DFT results

[rev-vdW-DF2] adsorbed MoO₂Br₂ on tetragonal MoSi₂(112) (Si termination, 5.6 I/nm² preadsorbed), simulation cell of 1.24 nm² in the surface plane (remark: the surface itself rearranges; the layer rearranges into a higher form than its reference, and a lower one may exist; the search may have missed a lower arrangement of the layer): shortest Mo-Si distance (adsorbate Mo, surface Si) = 2.50 Å, d_min(Mo_ads-Mo_surf) = 2.96 Å, shortest Br-Si distance (adsorbate Br, surface Si) = 2.49 Å, shortest O-Si distance (adsorbate O, surface Si) = 1.72 Å, shortest O-Mo distance (adsorbate O, surface Mo) = 2.17 Å, max. Mo-Br bond length (adsorbate) = 2.79 Å